Computed values

Q: What does r2SCAN with HSE06 band edges give for crystalline Ti₃NbN₄ deposited on a-Al₂O₃, with 7 interfacial O atoms per nm² (remark: a learned potential made the glass; doubtful)?
A: The p-type Schottky barrier height is 2.379 eV.

Task: estimate the r²SCAN result for Pb deposited on a-HfSiO₄ (remark: a learned potential made the glass; this method failed a lab check: effective work function on HfO₂).
Answer: effective work function 4.218 eV

Q: What does a dielectric-dependent hybrid with spin–orbit coupling give for LaSc₀.₂₅Al₀.₇₅O₃/PbTiO₃, coherently strained to (001)-oriented PbTiO₃ (remark: this method failed a lab check: barrier for electrons)?
A: The barrier height for electrons going from LaSc0.25Al0.75O3 to PbTiO3 is -2.498 eV.

Q: What does r2SCAN+rVV10 with HSE06 band edges give for the 2D heterostructure WSTe/GeSe (remark: this method failed a lab check: barrier for holes)?
A: The barrier height for holes going from GeSe to WSTe is -0.309 eV.